DFT results

Crystal & Symmetry & Case & Theory & Remark & Surface energy [J/m²] \\
\hline
MgHgSb2 & P21/c & (10-2) surface & r²SCAN & perhaps lowered by a distortion & 0.4 \\
(0 1 1)-oriented orthorhombic AsHfLiO5 surface & No. 62 & - & r²SCAN & perhaps lowered by a distortion & 1.0 \\
Pb4Sn2Ta2O13 & C2221 & (201) surface & r²SCAN & may be polar & 1.2 \\
TiNiZn2 & F-43m & (211) surface, no spin & r²SCAN & - & 1.9 \\
(01-13)-oriented trigonal NNa2Sr2 surface & No. 164 & - & r²SCAN & - & 0.3 \\
(2 -1 0)-oriented triclinic C2H6B2F2 surface & No. 2 & - & r²SCAN+D4 & - & 0.1 \\
(0 1 1)-oriented triclinic As2CuGaGeP2Si surface & No. 1 & - & r²SCAN & may be polar & 0.9 \\
(1 1 0)-oriented tetragonal Al3CdSb4 surface & No. 121 & - & r²SCAN & - & 0.6 \\
FeO2 & P42/mnm & (310) surface & r²SCAN & - & 0.6 \\
(0 0 1)-oriented orthorhombic AgGdO6Ti2 surface & No. 26 & - & r²SCAN & may be polar & 1.4 \\
(0 0 1)-oriented tetragonal DyLaO5S2Ti2 surface & No. 107 & - & r²SCAN & - & 0.3 \\
(1 0 0)-oriented orthorhombic AuSTl surface & No. 63 & - & r²SCAN & - & 0.1 \\
(0 1 0)-oriented orthorhombic AsCdPSn surface & No. 24 & - & r²SCAN+rVV10 & - & 0.8 \\
Mg4O & R-3m & (01-12) surface & r²SCAN & - & 0.7 \\
(0 1 0)-oriented orthorhombic Fe3Pt surface & No. 71 & - & r²SCAN & - & 2.1 \\
(1 1 1)-oriented orthorhombic BaO5Ti2 surface & No. 63 & - & r²SCAN & - & 0.5 \\